Simulation summary

HISS predicts that a Si dangling bond (backed by two Si and one Ge, a model of the Pb1 centre) near the interface of SiO2 on fully strained Si0.5Ge0.5(001) (a_∥ = a_Si) (1.0 Å into the Si0.5Ge0.5 from interface 1, total charge 0, reaction: Si• + NH3 → Si-NH2 + H) (remark: one path at one site in one model; the bonds that change differ from those named; the released atom ends up bonded, not free; not checked against measurements) has an initial-state energy relative to the isolated neutral dangling bond and gas-phase NH3 of 0.12 eV and a relative energy of the transition state (zero: separated neutral dangling bond and NH3 gas molecule) of 2.00 eV.